Computed values

N-for-O substitution in amorphous In-Ga oxide with 1 In to every 1 Ga, charge +1, as N bonded to an O, with O bonded to In at 2.23 Å, In at 2.48 Å, In at 2.53 Å, and N bonded to Ga at 1.88 Å, In at 2.23 Å, In at 2.23 Å / DFT-r2SCAN (remark: a learned potential made the glass) / O-N bond length: 1.552 Å / harmonic wavenumber of the highest localised defect vibration (host immobilised): 726 1/cm / net Bader charge of that oxygen atom: -0.89 e / net Bader charge of that nitrogen atom: -0.93 e
β-Si3N4(0001) surface with 6.0 NH2 groups and 6.0 NH groups per nm², etch step (*N)2(*NH)SiF + H2S(g) → (*N)2SiF(SH)···*NH2 (H2S adding across the Si-N back bond (to *NH)), 1.50 nm² cell / rev-vdW-DF2//r2SCAN+rVV10 (remark: not checked against measurements) / adsorption energy of the pre-reaction complex (negative if exothermic): -0.28 eV / reaction energy from separated reactants to product: 0.96 eV
bare Si(100), with buckled dimers (p(2×2)) versus methylated amorphous SiO2 (a model of SiOCH), with 2.8 Si-CH3 and 1.4 OH per nm², initial uptake of Si2H6 with no inhibitor, precursor at 10 Pa / transition-state theory on r2SCAN+rVV10 (no better than guessing on published processes) (remark: this method missed its lab check on sticking probabilities; first steps on ideal surfaces, not a film's selectivity; one patch of a glass that a learned potential made; the limits are for a further step that takes 1 s or no time; the slab may have a lower form; this approach missed its lab check on selectivity) / log10 relative uptake rate (bare Si vs. SiOCH, 500 °C, lower limit): 8.8 / log10 relative uptake rate (bare Si vs. SiOCH, 600 °C, lower limit): 7.1 / upper bound on log₁₀[r_uptake(bare Si)/r_uptake(SiOCH)] at T = 500 °C: 10.1 / upper bound on log₁₀[r_uptake(bare Si)/r_uptake(SiOCH)] at T = 600 °C: 8.9
5-layer stack of MoS2 in AbA CaC AbA BcB CbC stacking, sites lettered from the bottom, anions in capitals / optB86b-vdW (remark: not checked against measurements) / average electrostatic potential at the atoms of layer 2 relative to those of layer 1 (layers numbered from the bottom): 65.5 mV / average electrostatic potential at the atoms of layer 3 relative to those of layer 2 (layers numbered from the bottom): -58.1 mV / average electrostatic potential at the atoms of layer 4 relative to those of layer 3 (layers numbered from the bottom): -59.6 mV / average electrostatic potential at the atoms of layer 5 relative to those of layer 4 (layers numbered from the bottom): -9.2 mV
breaking of the Si-O bond in a cluster model of SiO2, Si(OSiH3)2F-OSiH3, on reaction with HF in the aqueous phase, 3 further explicit waters, etchant at 1 mol/L, associative path / DLPNO-CCSD(T)/CBS//B3LYP-D4 plus ωB97M-V/SMD solvation (remark: this method missed its lab check; the change with temperature is unreliable) / log10 of the Eyring rate constant per bond (s⁻¹) at 80 °C and 1 M etchant: 3.7
Ru(0001) + 8.9 O nm⁻² (terrace), etch step *RuO3 + *O → RuO4(g) (the Ru is an adatom, and takes O from the terrace), 1.01 nm² cell / r2SCAN+rVV10 (remark: not checked against measurements; a higher saddle may lie on the way; a lower path may exist) / kinetic barrier: 1.13 eV / reverse barrier from the adsorbed products: 0.03 eV / largest cumulative energy rise from any state to a later one on the reaction and desorption pathway: 4.33 eV
amorphous InGaZnO_x (In/Ga/Zn molar ratio 3/1/1), O atom (neighbours In at 2.05 Å (which has 5 O), In at 2.25 Å (5 O), In at 2.27 Å (5 O), In at 2.32 Å (6 O)), defect-free, quenched sample 1 / LAK ΔSCF on r2SCAN geometries (remark: not checked against measurements; a learned potential made the glass) / ΔBE(O 1s) relative to the O mean in the defect-free film: -0.01 eV
(122) twin boundary in m-HfO2 / DFT-PBEsol (remark: not checked against measurements) / grain boundary energy: 1.259 J/m2
VSi2 in P6_222, 0.2 at.% excess V / RPBE + dilute-defect thermodynamics (remark: the same calculation in r2SCAN missed its lab check on diffusion in compounds) / total effective activation energy (vacancy formation plus migration) for diffusion perpendicular to the c axis by Si vacancies at 300 °C: 1.82 eV / effective activation energy for Si interstitial-mediated diffusion in the basal plane at 300 °C (formation + migration): 5.72 eV
the reaction CCHCHCCHC* → CHCCHCHC* + C* on Rh(111) precovered with 3.0 I per nm², 1.01 nm² cell / harmonic transition-state theory on RPBE//rev-vdW-DF2 / 200 °C forward rate constant, log10(k/s⁻¹): -1.8 / 300 °C forward rate constant, log10(k/s⁻¹): 0.8 / 400 °C forward rate constant, log10(k/s⁻¹): 2.6 / log10(k_rev/s⁻¹) at 300 °C, per site at unit coverages: 0.9
methylated a-SiO2 slab modeling SiOCH, bearing 2.8 Si-CH3 groups and 1.4 OH groups per nm², H2 adsorbed on a full inhibitor layer of (diethylamino)trimethylsilane (bound by SiMe3(NEt2) + H* → SiC3H9* + C4H11N; 0.7 per nm²), 1.45 nm² cell / r2SCAN+rVV10 (remark: one patch of a glass that a learned potential made; the slab may have a lower form) / shortest H–O distance between the molecule and the surface (H in the molecule, O in the surface): 2.69 Å / net Bader charge on the adsorbed molecule: 0.00 e
the gas-phase oxidative addition Ir(EtCp) + HCl → IrH(EtCp)Cl / ωB97X-D3(BJ) / net atomic charge of Ir in the product from Hirshfeld population analysis: 0.14 e
gaseous MoBr4, name: molybdenum tetrabromide / ωB97X-D3(BJ) / energy of zero-point vibrations: 0.099 eV / minimum harmonic frequency ω_min: 61 1/cm / highest harmonic frequency: 341 1/cm
2H-MoSe2 (P63/mmc) substitutionally doped with phosphorus to 5.0×10²⁰ cm⁻³ (1.56% of the selenium sites), bulk layered crystal, periodic array of neutral dopants, at the undoped r2SCAN+rVV10 lattice, no spin-orbit coupling / r2SCAN on r2SCAN+rVV10 geometries (remark: the same calculation in HSE06 missed its lab check) / optical mass m_opt of the pristine host in the rigid-band approximation (RBA) at equivalent hole doping: 0.997 m₀ / unscreened plasma energy of the undoped host in the rigid-band approximation at the same hole concentration: 0.835 eV
ZnMe2 adsorbed on hydroxylated β-Ga2O3(010), with 5.8 terminal OH and 5.8 bridging OH per nm², coverage 0.73 per nm², reacted: split into ZnCH3 (on O) and CH3 (on Ga), 1 Zn-C bond opened / rev-vdW-DF2//r2SCAN+rVV10 (remark: not checked against measurements; other products may be lower) / E_ads for reactive adsorption from the gas phase (negative if exothermic): -1.06 eV
a Ga vacancy near the interface of pseudomorphic Al0.5Ga0.5N on GaN(0001), 6.0 Å into the Al0.5Ga0.5N from interface 2, the N face, (000-1), of GaN against Al0.5Ga0.5N, at a site bonded to 4 N, Fermi level at the VBM of GaN, against α-Ga / DFT-HSE06 (remark: one site in one model; the defect moves or rebonds away from this site; a hybrid's energy for a metal is a doubtful reference; not checked against measurements) / formation energy, charge state +3: 6.35 eV / formation energy, charge state +2: 7.19 eV
Si(111) with one H on each top Si atom, etch step (*Si)SiF3 + HF(g) + NH3(g) → *SiH + NH3(g) + SiF4(g) (HF breaking the last Si-Si back bond, with NH3 as the proton's relay; once the site has reacted with 2 HF), 1.15 nm² cell / transition-state theory on rev-vdW-DF2//r2SCAN+rVV10 (remark: r2SCAN+rVV10 missed its lab check on barriers) / log10 k_ads→TS (s⁻¹) at 25 °C, adsorbed state as reactant: 1.7 / log10 k_ads→TS (s⁻¹) at 250 °C, adsorbed state as reactant: 5.3 / log10 k_ads→TS (s⁻¹) at 600 °C, adsorbed state as reactant: 7.2
Ca-alloyed BaTiO3 perovskite with 2 Ca on the Ba sublattice per 8 formula units, one quasi-random cell, stress-free, space group P4mm, pseudocubic axes a ≤ b ≤ c / DFT-PBEsol (remark: not checked against measurements; the perovskite cell's tilts and polarity may come from its cation order; includes local shifts around the defects) / average Ti polar off-centering along a: 0.000 Å / mean polar displacement Δ_Ti along b: 0.000 Å / average Ti polar off-centering along c: 0.188 Å
gas-phase reaction YCl2(OSiMe3) → YCl2 + OSiMe3 / ωB97M(2)//PBE0-D3(BJ) (remark: not checked against measurements) / reaction enthalpy for bond cleavage at 298 K: 560.8 kJ mol⁻¹
the reaction MoF6* + Zn* → MoF5* + ZnF* on Mo(110) / rev-vdW-DF2 (remark: this method missed its lab check; an adsorbed state has a lower form, perhaps behind a barrier; only an estimate, as no saddle converged; further bonds break past the saddle) / ETS − EIS, with the reactants adsorbed separately as the initial state: 0.63 eV
hexagonal La2O3 in P-3m1, V_La-H_i associate, in its lowest form at each charge / DFT-HSE06 (remark: the pair may not be bound; not checked against measurements) / transition level (2−/4−) above Ev: 4.14 eV
amorphous Al2O3 with 7.2 OH per nm², surface O atom (bonded to H, and to Si of the adsorbate; donating an H bond to O; 0.9 Å below the adsorbate-free surface's top heavy atom) beside reacted SiCl2 (turned into Cl2HOSi (with OH from the slab, on Al)), coverage 0.90 per nm² / r2SCAN ΔSCF on r2SCAN+rVV10 geometries (remark: its lab check passed, but had no case like this; one small patch, and a learned potential made the glass; the surface is metastable, as it has a lower form; other products may be lower) / O 1s BE (vs. E_vac of the adsorbate-free surface, one-point calibration to experiment): 537.01 eV / O 1s BE shift from the substrate signal: 0.98 eV / ΔBE_initial(O 1s) vs. substrate peak: 0.53 eV / screening component of the substrate-referenced oxygen 1s binding-energy shift: 0.45 eV
NiAl in Pm-3m, in compression along [100], other stresses relaxed / DFT-r2SCAN / length of the most stretched Ni–Ni bond at 0% compressive strain: 2.860 Å / length of the most stretched Ni–Ni bond at 0.8% compressive strain: 2.869 Å / length of the most stretched Ni–Ni bond at 2% compressive strain: 2.883 Å / length of the most stretched Ni–Ni bond at 4% compressive strain: 2.905 Å / length of the most stretched Ni–Ni bond at 6% compressive strain: 2.928 Å / length of the most stretched Ni–Ni bond at 8% compressive strain: 2.952 Å
Ta2N in P-31m, Al_N center, the lowest of the inequivalent sites / optB86b-vdW on r2SCAN geometries (remark: not checked against measurements) / solution energy of Al relative to bulk Al and N2: 7.29 eV
B in place of one Al atom 4.0 Å below the Al-terminated Al3Ta(110) surface / rev-vdW-DF2 / vertical position of B above the clean surface's outermost atoms: -4.02 Å / B offset from the lattice site: 0.05 Å / closest boron–tantalum contact distance: 2.46 Å / closest boron–aluminum contact distance: 2.86 Å / B Bader charge: -1.00 e / maximum host-atom displacement Δr_max: 0.30 Å
an isolated pair of neutral Tc and Tl atoms, lowest electronic state found, spin-unrestricted / scalar-relativistic r2SCAN / Nα − Nβ at R = 0.4 Å: 2 / Nα − Nβ at R = 0.45 Å: 4 / Nα − Nβ at R = 0.5 Å: 2 / Nα − Nβ at R = 0.6 Å: 0.00 / Nα − Nβ at R = 0.7 Å: 0.00 / Nα − Nβ at R = 0.8 Å: 0.00
clean MgO(100) slab, O atom (bonded to H and C, and to Mg of the surface; donating an H bond to O) of intact adsorbed acetylacetone (enol), coverage 0.71 per nm² / r2SCAN on r2SCAN+rVV10 geometries (remark: at best metastable, as a reacted form is lower; less sure, as electrons probably drifted into a level that the hole pulls down) / final-state partial charge on O from Bader analysis, including the charge of the core hole: -0.79 e / increase in the adsorbate's Bader electron population with the core hole (an overestimate of the charge transfer): 0.14
freestanding (010)-oriented monoclinic Hf0.5Zr0.5O2 (P21/c) thin film with a thickness of 6 cation layers, Hf and Zr in alternate planes, with 3 H2O taken up on each face per 27 Å² cell / one-shot HSE06 on r2SCAN+rVV10 orbitals and geometries (remark: not checked against measurements) / energy with respect to the bulk monoclinic (P21/c) phase and isolated H2O at 0 K: -108.8 meV per cation
RhAl in Pm-3m, atomic site-swapping disorder, long-range order parameter 0.00, where 1 is ordered and 0 random / DFT-PBEsol (remark: the lattice partly rebuilt itself on relaxing; a cell changed shape, which a film might not allow; not fully relaxed) / density: 7.63 g/cm^3 / relative volume difference from the pristine crystal with the same number of sites (uncertain by 0.5 percentage points or more): 7.8 %
amorphous InGaZnO_x (In/Ga/Zn molar ratio 5/1/3), H atom (of a hydroxyl; nearest O at 1.002 and 1.67 Å; its O has Zn at 2.03 Å (which has 3 O), In at 2.18 Å (5 O), In at 2.36 Å (6 O)) at interstitial H (charge -1; as a hydroxyl; nearest metals Zn at 2.4 Å, In at 2.6 Å, Zn at 2.6 Å, In at 2.7 Å and Zn at 2.9 Å) / LAK on r2SCAN geometries (remark: such values missed their lab check, which had only other elements; a learned potential made the glass; it may ionize in a larger cell; metals trap two of the electrons, and in HSE06 such forms are almost never as stable as charge +1; includes a lasting rearrangement of the glass) / ²H quadrupole coupling constant C_Q: 0.186 MHz / electric-field-gradient (EFG) asymmetry η: 0.07
surface reaction CHOH_ads → CH_ads + OH_ads over Co(0001) / r2SCAN+rVV10//rev-vdW-DF2 (remark: the same calculation in rev-vdW-DF2 missed its lab check) / activation energy from the adsorbed reactant: 0.63 eV
gaseous GeF3(OH), name: trifluoro(hydroxy)germane / ωB97X-D3(BJ) / Ge–F interatomic distance (central atom to ligand): 1.707 Å / Ge–O separation: 1.731 Å / minimum F-Ge-F angle: 106 degrees / max. bond angle F-Ge-F: 109 degrees / smallest F–Ge–O bond angle: 108 degrees / widest angle at germanium between Ge–F and Ge–O bonds: 113 degrees